crystal	symmetry	method	remark	result
HfTi4Ta	C2/m	r2SCAN	-	net magnetization 0.00 μ_B/atom
Y2RhSn	P21/m	r2SCAN	metallic, and in good metals electrons carry most of the heat	bulk modulus divided by modulus of rigidity 2.40; longitudinal acoustic velocity 4.21 km/s; transverse elastic wave velocity vt 2.18 km/s; mean sound speed 2.44 km/s; Debye temperature TD 249 K; theoretical minimum κL 0.56 W/(m·K)
Mg3Ag4Ge	I4/mmm	r2SCAN	-	formation energy from the elements -0.10 eV per atom
SrScF5	Immm	r2SCAN	-	electron mass parallel to the a-axis 1.4 mₑ; conduction-band effective mass along b 26 mₑ
Sc6PtTe2	P-62m	r2SCAN	-	total spin mag. moment incl. SO coupling 0.74 μB per formula unit
Fr2NiF5	P4/mmm	r2SCAN+U	-	in-plane (ab) electron effective mass 13 mₑ
KUBS4	P21/m	r2SCAN	-	electron mass parallel to the a-axis 2.3 mₑ; conduction-band effective mass along b 3.6 mₑ
SrCaPd2	Amm2	r2SCAN	-	bulk elastic modulus 47 GPa
Fe2P2O7	C2/m	r2SCAN+U	-	me* (18° from a*) 12 mₑ; conduction-band effective mass along b 23 mₑ; electron effective mass at 18° from the c axis 31 mₑ
PdPt4Au	P4/mmm	r2SCAN	-	calculated band gap Eg 0.00 eV
K2Pb2O3	I213	r2SCAN	-	elastic tensor component C11 43.4 GPa; elastic tensor component C12 15.0 GPa; elastic tensor component C44 16.2 GPa
Ag6PbCl8	R-3	r2SCAN	-	⟨q_Bader⟩(Ag) 0.59 e; ⟨q_Bader⟩(Pb) 1.37 e; ⟨q_Bader⟩(Cl) -0.61 e
BaMg3Zn	P21/m	r2SCAN	-	Ba 5d projected DOS at the Fermi level (states/eV per Ba atom) 1.26; Zn 3d projected DOS at the Fermi level (states/eV per Zn atom) 0.005
Na4SnCl6	Cmcm	r2SCAN	-	volume 23.5 Å³ per atom
CoSe	P-3m1	r2SCAN+rVV10	-	valence-band hole effective mass within the ab plane 3.6 mₑ; hole mass parallel to the c-axis 14 mₑ
K3Tl(SeO3)2	P-3	r2SCAN shifted to the HSE06 gap+SOC	-	zero-frequency electronic refractive index 1.80; ε∞ 3.26; n at 589 nm 1.85; optical anisotropy Δn in the long-wavelength limit 0.111; birefringence at a wavelength of 589 nm 0.126; V-number 22
Sn3TeSeS	P21/m	r2SCAN+rVV10	-	⟨q_Bader⟩(Sn) 0.86 e; ⟨q_Bader⟩(Te) -0.72 e; ⟨q_Bader⟩(Se) -0.84 e; ⟨q_Bader⟩(S) -1.00 e
C10H17NO3	P21	r2SCAN+rVV10	-	electric field gradient Vzz at N -10.0 ×10²¹ V/m²; EFG asymmetry (N) 0.05; modulus of the nitrogen nuclear quadrupole coupling e²Qq/h 4.94 MHz; highest N NQR frequency 3.77 MHz
Y4MgCu3	Pmmm	r2SCAN	-	L* 73; a* (CIELAB colour) -1; b* value 4; C*ab 4
MnAg3Au12	P4/mmm	r2SCAN	-	calculated band gap including spin-orbit coupling 0.00 eV
CaAgAu2Zn2	P-3m1	r2SCAN	-	volume 19.1 Å³ per atom
Ti3Ta2Al3	Immm	r2SCAN	-	volume 16.6 Å³ per atom
ScMgSn	Pnma	r2SCAN	-	DOS(EF) 0.57 per eV per atom
PdGe2Te4	R-3m	r2SCAN+rVV10	-	Drude plasma frequency 2.28 eV; Fermi-surface rms average of vF 3.27 ×10⁵ m/s; figure of merit ρ0λ 36.2 ×10⁻¹⁶ Ω m²; smallest principal plasma frequency 1.81 eV; max. plasma freq. 2.48 eV; resistivity–mean free path product along the best axis 33.9 ×10⁻¹⁶ Ω m²
Ca2Au3ZnGa4	P-4m2	r2SCAN	-	calculated band gap Eg 0.00 eV
CeFeGeH2	P63/mmc	r2SCAN	-	formation energy from the elements -0.49 eV per atom
KYMgBr6	P-31c	r2SCAN+rVV10	-	bulk modulus divided by modulus of rigidity 2.35; longitudinal acoustic velocity 2.83 km/s; transverse elastic wave velocity vt 1.48 km/s; mean sound speed 1.65 km/s; Debye temperature TD 153 K; theoretical minimum κL 0.31 W/(m·K)
La2Mg4NiCu	Amm2	r2SCAN	-	⟨q_Bader⟩(La) 1.02 e; ⟨q_Bader⟩(Mg) 0.91 e; ⟨q_Bader⟩(Ni) -2.99 e; ⟨q_Bader⟩(Cu) -2.68 e
WMnFe4	F-43m	r2SCAN	-	imaginary part of the interband dielectric function at 0.5 eV 42; imaginary part of the interband dielectric function at 0.75 eV 46; imaginary part of the interband dielectric function at 1 eV 42; imaginary part of the interband dielectric function at 1.25 eV 37; imaginary part of the interband dielectric function at 1.5 eV 29; imaginary part of the interband dielectric function at 2 eV 34
CsHgScCl6	P312	r2SCAN+rVV10	-	me* 1.40 mₑ
GeAsTe3	P-31m	r2SCAN+SOC	-	magnitude of the valence-band spin splitting 0.00 meV; α (VB spin splitting) 0.00 eV Å; conduction-band spin splitting 0.00 meV; conduction-band spin-splitting constant α 0.00 eV Å
Y6AlSe4	Cmcm	HSE06	-	calculated band gap Eg 0.00 eV